Computed values

According to r²SCAN+rVV10, the (1 1 0) Hg2SSe surface [No. 115] has an ionization energy of 5.6 eV.